First-principles data

Q: What does PET-OMat-S (machine-learned potential) give for ReCoP [Pnma]?
A: The bulk modulus is 272 GPa.

Task: estimate the PET-OMat-S (machine-learned potential) result for orthorhombic ordered W0.5Mo0.5Ge0.5Si1.5 [Amm2, no. 38].
Answer: bulk modulus 196 GPa

Task: estimate the SevenNet-0 (machine-learned potential) result for monoclinic ordered Sn1.5GeSi0.5N4 [Pm, no. 6].
Answer: bulk modulus 136 GPa

Task: estimate the rigid-ion Morse (force field) result for cubic ordered Ba0.5Ca0.5ZrO3 [Fm-3m, no. 225].
Answer: bulk modulus 183 GPa